Computed values

crystal & symmetry & case & functional & remark & result \\
\hline
ferroelectric strontium bismuth tantalum oxide & - & K dopant on a Bi site & HSE & a charge may not be stable; the carriers may be the host's own; the host's gap is unsure & (4+/3+) level relative to the valence band maximum 0.09 eV; (4+/3+) level's depth below the conduction band minimum 3.69 eV \\
pristine Cu(111) & - & reaction Ru(tmm)(CO)3 → Ru(tmm)(CO)2* + CO* (Ru(tmm)(CO)3 = tricarbonyl(trimethylenemethane)ruthenium) at a full inhibitor layer of methanethiol (bound by MeSH → CH3S* + ½ H2; 6.1 per nm²), less one molecule per cell,, 1.48 nm² cell & r2SCAN+rVV10 & a spectator ligand has slipped on or left its metal; an unconfirmed saddle; the inhibitors move aside, over an unknown barrier & Bader charge of the reacting Cu atom at the transition state 0.13 e; Bader charge of the reacting Ru atom at the transition state 0.75 e; Bader charge of the reacting C atom at the transition state 0.68 e \\
HfF$_{4}$(100) slab & - & top Hf atom (originally bonded to 6 F) carrying 3 NMe2 (the surface has 3 F fewer), 1.52 nm² cell & r2SCAN+rVV10 & a state may be metastable & Bader charge on Hf 2.61 e; total Bader charge of the ligands -1.53 e; displacement of the Hf atom away from the surface 0.41 Å; shortest Hf–surface bond length 2.28 Å; number of bonds still linking the Hf atom to the surface 4 \\
low-density amorphous InGaZnO$_{4}$ (5.24 g/cm³) & - & O atom (bonded to 2 In and 1 Zn; 2.87 Å from the defect) at an O vacancy holding two H (charge +2; as one H on metal and a hydroxyl; the missing O was bonded to 2 Ga and 1 Zn; nearest metals Ga at 1.8 Å, Zn at 2.0 Å, Ga at 2.7 Å, Zn at 3.1 Å and Zn at 3.6 Å) & r²SCAN & not checked against measurements; a learned potential made the glass; without the cell's charged background, about 0.2 eV higher per unit of positive charge; with the core hole its sign may differ & O 1s XPS binding energy shift (initial-state approximation) referenced to the mean of all O sites in the defect-free film -0.62 eV; initial-state O 1s core-level binding energy shift relative to the same atom in the defect-free structure 0.23 eV \\
α-quartz silicon(IV) oxide & - & defect pair of an As dopant on a Si site and the F interstitial, charge -1, spin 1/2, about C1 symmetry, nucleus: O with 1 Si at 1.59 Å and 1 As at 1.85 Å, 1.85 Å from the atom with the most spin & HSE & this charge is never the stable one; the sign means little, as η is near 1 & ¹⁷O nuclear quadrupole coupling e²Qq/h -5.49 MHz; η$_{EFG}$ 0.91 \\
epsilon-NiIn & #191 & - & r2SCAN with spin–orbit coupling + Boltzmann transport & the same calculation in r2SCAN missed its lab check & electron-phonon resistivity at 373 K along [100] 32.8 micro-ohm cm; c-axis phonon-limited resistivity at 373 K 4.58 micro-ohm cm; phonon-limited electrical resistivity at 373 K, averaged over directions 10.7 micro-ohm cm \\
TaC (B1) Σ3(22$\bar{1}$)/(001)[1$\bar{1}$0] ATGB & - & - & r²SCAN & not checked against measurements & ideal fracture energy referenced to plain, relaxed crystal surfaces 3.36 J/m2; Griffith work of fracture of the perfect crystal on the boundary planes 5.37 J/m2 \\
single V atom on freestanding pristine monolayer 1T-TiS$_{2}$ & - & - & rev-vdW-DF2 on r2SCAN+rVV10 geometries & the same calculation in r2SCAN+rVV10 missed its lab check & adsorption energy at the most stable site, relative to the isolated atom (positive = bound) 4.99 eV; transition-state energy for penetration relative to the free atom -3.67 eV \\
uncharged aqueous species [FeCl$_{3}$(H$_{2}$O)$_{3}$] & - & octahedral, sextet & ωB97M-V/SMD//B3LYP-D4 with 12 explicit outer waters & - & summed IAO partial charge of the outer waters 0.31 e \\
amorphous HfO$_{2}$ surface with an OH density of 6.7 nm⁻² & - & full inhibitor layer of hexafluoroacetylacetone (enol) (bound by Hhfac + OH* → C5HO2F6* + H2O), 1.19 nm² cell, 2.5 molecules per nm² & r2SCAN+rVV10 & one patch of a glass that a learned potential made & largest pinhole diameter after desorption of the least strongly bound molecule 4.3 Å; fraction of surface area covered by the molecules' vdW spheres 0.88; largest gap diameter 2.4 Å; mean molecular height above the surface, measured to the topmost atom 3.5 Å \\
a-In–Ga–Zn–O with cation ratio In:Ga:Zn = 3:1:2 & - & O atom (bonded to 3 In and 1 Zn at 1.97 to 2.31 Å), defect-free, quenched sample 1 & LAK on r2SCAN geometries & such values missed their lab check; a learned potential made the glass & ¹⁷O quadrupole coupling constant (C_Q) 3.06 MHz \\
beta-trisilicon tetranitride & #176 & Cr dopant on a Si site, charge -1, spin 3/2, about Cs symmetry, nucleus: Si with 4 N at 1.70 to 1.75 Å, 3.13 Å from the atom with the most spin, mean of 2 alike & PBEsol on HSE06 geometries & the isotropic part lacks core polarization & isotropic ²⁹Si hyperfine parameter A$_{iso}$ -13.8 MHz; anisotropic part b of the silicon-29 hyperfine interaction (where A∥ = a + 2b) -0.88 MHz \\
aqueous half-reaction [MoO3Cl]⁻ + H2O + e⁻ ⇌ [MoO2Cl(OH)2]²⁻ & - & - & PBE0-D3(BJ)/SMD//B3LYP-D4 with no outer waters and a literature proton hydration energy & the same calculation in ωB97M-V/SMD missed its lab check; the method's mean absolute error on like measurements is 0.38 V & standard reduction potential vs. SHE -1.05 V \\
the Σ5 (210)[001] symmetric tilt grain boundary in bcc Nb & - & - & r²SCAN & this method missed its lab check & grain-boundary energy, γ$_{GB}$ 1.200 J/m2; boundary excess volume V$_{xs}$ per unit area 0.16 Å \\
a-In–Ga–Zn–O with cation ratio In:Ga:Zn = 1:1:4 & - & O atom (bonded to 4 Zn; 3.95 Å from the defect) at an O vacancy (charge +2; the missing O was bonded to 1 In and 3 Zn; nearest metals In at 2.0 Å, Zn at 2.4 Å, Zn at 2.4 Å, Zn at 2.5 Å and Zn at 3.1 Å) & r²SCAN & such values missed their lab check; a learned potential made the glass & ¹⁷O quadrupole coupling constant (C_Q) -2.02 MHz; quadrupolar asymmetry 0.73 \\
bare Si(100) p(2×2) surface with tilted dimers & - & S atom (in OS; bonded to O, and to Si of the surface) of reacted SOCl2 (split into OS (on Si) and 2 × Cl (on Si)), coverage 0.85 per nm² & r2SCAN ΔSCF on r2SCAN+rVV10 geometries & not checked against measurements; other products may be lower; less sure, as electrons probably drifted into a level that the hole pulls down & S 2p3/2 core-level shift relative to S bonded to O and 2 Cl in gas-phase SOCl$_{2}$ -6.66 eV; final-state (screening) part of the S 2p3/2 shift (relative to S bonded to O and 2 Cl in gaseous SOCl2) -2.92 eV \\